DFT results

Q: What does r2SCAN molecular dynamics give for the recoil ejection of SiF2 from the surface of Si0.5Ge0.5(100)-(2×1) with one H on each dimer atom, then H replaced by F at 4.9 per nm² (5.502 eV of recoil energy imparted along the outward normal to the entire SiF2 moiety, attached via 2 Si–Si bonds with its Si lying 3.01 Å beneath the topmost atom, 1.22 nm² simulation cell, 0 K, single run)?
A: The SiF2 kinetic energy perpendicular to the surface at 488.8 fs is 0.10 eV, the SiF2 kinetic energy perpendicular to the surface at 572.8 fs is 0.14 eV and the SiF2 kinetic energy perpendicular to the surface at 652.3 fs is 0.13 eV.